Computed values

| Formula | System | Method | Remark | Result |
|---|---|---|---|---|
| amorphous InGaZnO_x (In/Ga/Zn molar ratio 1/2/1) | O atom (bonded to 2 Ga and 1 Zn; 3.92 Å from the defect) at interstitial H (charge +1; as a hydroxyl; nearest metals Ga at 2.4 Å, Ga at 2.4 Å, Ga at 2.7 Å, Ga at 2.8 Å and Ga at 3.2 Å) | r²SCAN | such values missed their lab check; a learned potential made the glass; includes a lasting rearrangement of the glass | oxygen-17 quadrupolar coupling C_Q 5.98 MHz; EFG asymmetry parameter η 0.70 |
| a-InGaZnO₄ model prepared by cooling at 270 K/ps | O atom (bonded to 1 In, 2 Ga and 1 Zn; 2.85 Å from the defect) at interstitial H (charge -1; as a hydroxyl; nearest metals Ga at 2.5 Å, Zn at 2.6 Å, Ga at 2.6 Å, In at 2.8 Å and Ga at 3.0 Å) | HSE06 on r2SCAN geometries | such values missed their lab check; a learned potential made the glass; metals trap two of the electrons, and in HSE06 such forms are almost never as stable as charge +1; includes a lasting rearrangement of the glass | oxygen-17 quadrupolar coupling C_Q 3.40 MHz |
| a-InZnO (In:Zn = 1:1) | O atom (bonded to 3 In; to 4 In without the defect; 3.60 Å from the defect) at interstitial H (charge -1; as a hydroxyl; nearest metals In at 2.7 Å, In at 2.7 Å, In at 2.9 Å, In at 3.1 Å and Zn at 3.1 Å) | HSE06 on r2SCAN geometries | such values missed their lab check; a learned potential made the glass; it may ionize in a larger cell; metals trap two of the electrons, and in HSE06 such forms are almost never as stable as charge +1; includes a lasting rearrangement of the glass; the sign means little, as η is near 1 | oxygen-17 quadrupolar coupling C_Q -4.96 MHz |
| amorphous In-Ga-Zn oxide (In:Ga:Zn = 1:3:6) | O atom (bonded to 1 Ga and 2 Zn; 3.84 Å from the defect) at an O vacancy (charge +2; the missing O was bonded to 1 Ga and 2 Zn; nearest metals Zn at 1.9 Å, Ga at 2.4 Å, Zn at 2.5 Å, Ga at 2.8 Å and Zn at 3.6 Å) | r²SCAN | such values missed their lab check; a learned potential made the glass | oxygen-17 quadrupolar coupling C_Q 4.54 MHz; EFG asymmetry parameter η 0.73 |
| amorphous In-Ga-Zn oxide (In:Ga:Zn = 5:1:6) | O atom (bonded to 2 In and 1 Ga; to 1 In, 1 Ga and 1 Zn without the defect; 3.82 Å from the defect) at an O vacancy holding two H (charge 0; as two H on metals; the missing O was bonded to 2 In and 1 Ga; nearest metals Ga at 1.8 Å, In at 2.1 Å, Zn at 3.0 Å, In at 3.2 Å and Zn at 3.4 Å) | r²SCAN | such values missed their lab check; a learned potential made the glass; includes a lasting rearrangement of the glass | oxygen-17 quadrupolar coupling C_Q 5.49 MHz; EFG asymmetry parameter η 0.01 |
| amorphous In-Ga-Zn oxide (In:Ga:Zn = 4:2:3) | O atom (bonded to 1 In, 1 Ga and 2 Zn; 3.10 Å from the defect) at interstitial H (charge -1; as a hydroxyl; nearest metals Zn at 2.4 Å, Zn at 2.6 Å, Ga at 2.7 Å, In at 2.8 Å and In at 2.8 Å) | LAK on r2SCAN geometries | such values missed their lab check; a learned potential made the glass; metals trap two of the electrons, and in HSE06 such forms are almost never as stable as charge +1 | oxygen-17 quadrupolar coupling C_Q 2.22 MHz |
| amorphous InGaZnO_x (In/Ga/Zn molar ratio 1/1/2) | O atom (bonded to 3 In and 1 Zn at 2.01 to 2.19 Å), defect-free, quenched sample 3 | r2SCAN with semicore states | such values missed their lab check; a learned potential made the glass | oxygen-17 quadrupolar coupling C_Q -1.46 MHz |
| amorphous In-Ga-Zn oxide (In:Ga:Zn = 2:1:1) | O atom (bonded to 1 In and 2 Ga; 2.77 Å from the defect) at interstitial H (charge +1; as a hydroxyl; nearest metals Ga at 2.3 Å, In at 2.4 Å, Ga at 2.5 Å, Ga at 2.8 Å and In at 3.0 Å) | LAK on r2SCAN geometries | such values missed their lab check; a learned potential made the glass | oxygen-17 quadrupolar coupling C_Q 4.33 MHz |
| amorphous InGaZnO_x (In/Ga/Zn molar ratio 2/1/2) | O atom (bonded to 2 In and 2 Zn at 1.94 to 2.20 Å), defect-free, quenched sample 3 | LAK on r2SCAN geometries | such values missed their lab check; a learned potential made the glass | oxygen-17 quadrupolar coupling C_Q -0.76 MHz |
| amorphous InGaZnO_x (In/Ga/Zn molar ratio 1/3/2) | O atom (bonded to 1 Ga and 2 Zn; 3.90 Å from the defect) at an O vacancy holding one H (charge -1; as H on metal; the missing O was bonded to 1 In and 3 Ga; nearest metals Ga at 1.8 Å, Ga at 2.2 Å, In at 2.2 Å, Ga at 2.4 Å and Ga at 3.0 Å) | LAK on r2SCAN geometries | such values missed their lab check; a learned potential made the glass; metals trap two of the electrons, and in HSE06 such forms are almost never as stable as charge +1; includes a lasting rearrangement of the glass | oxygen-17 quadrupolar coupling C_Q 5.26 MHz |
| amorphous InGaZnO_x (In/Ga/Zn molar ratio 4/1/1) | O atom (bonded to 3 In and 1 Ga; 3.38 Å from the defect) at an O vacancy holding two H (charge 0; as two H on metals; the missing O was bonded to 3 In and 1 Zn; nearest metals In at 2.1 Å, In at 2.1 Å, In at 2.1 Å, In at 3.3 Å and In at 3.8 Å) | LAK on r2SCAN geometries | such values missed their lab check; a learned potential made the glass; includes a lasting rearrangement of the glass | oxygen-17 quadrupolar coupling C_Q -1.81 MHz |
| amorphous InGaZnO_x (In/Ga/Zn molar ratio 10/1/1) | O atom (bonded to 3 In and 1 Zn; 3.91 Å from the defect) at an O vacancy (charge 0; the missing O was bonded to 4 In; nearest metals In at 2.0 Å, In at 2.0 Å, In at 2.5 Å, In at 3.0 Å and Zn at 3.4 Å) | HSE06 on r2SCAN geometries | such values missed their lab check; a learned potential made the glass; it may ionize in a larger cell | oxygen-17 quadrupolar coupling C_Q -2.56 MHz |